{"compound": "LiTaO3", "space_group": "R3c", "system": "cleavage on the (10-11) plane, LiNbO3-type structure, a corrugated cut whose sides interlock by 0.60 Å, with O outermost on both sides", "method": "r²SCAN", "remark": "may depend on the slab's thickness; this cut was chosen for its relaxed work, and a flat one may break fewer bonds", "rigid separation energy (rigidly separated, far apart) [J/m²]": 6.025}
{"compound": "hexagonal Ru", "space_group": "P63/mmc", "system": "cleavage along a (0001) plane doped with Zn at Ru sites, 3.95 Zn per nm² or 1 per 4 primitive cells of the plane, neutral cell, cut between atomic planes 2.13 Å apart", "method": "r²SCAN", "remark": "r2SCAN probably overstates the clean faces' magnetism", "rigid separation energy (at a rigid opening of 2.2 Å) [J/m²]": 4.635, "rigid separation energy (rigidly separated, far apart) [J/m²]": 5.084}
{"compound": "SiC", "space_group": "P63mc", "system": "cleavage through a sheet of interstitial H in the (0001) plane, 4H polytype, 6.1 H per nm² or 1 per 2 primitive cells of the plane, neutral cell, cut between atomic planes 1.89 Å apart, with Si outermost on one side and C on the other", "method": "r²SCAN", "rigid separation energy (at a rigid opening of 2.2 Å) [J/m²]": 3.171}
{"compound": "hexagonal TaN", "space_group": "P-6m2", "system": "cleavage along a (10-10) plane doped with Cr at Ta sites, WC-type structure, 2.95 Cr per nm² or 1 per 4 primitive cells of the plane, neutral cell, cut between atomic planes 1.70 Å apart, with N outermost on one side and Ta on the other", "method": "r²SCAN", "remark": "r2SCAN probably overstates the clean faces' magnetism", "rigid separation energy (at a rigid opening of 2.2 Å) [J/m²]": 5.455, "rigid separation energy (rigidly separated, far apart) [J/m²]": 5.805}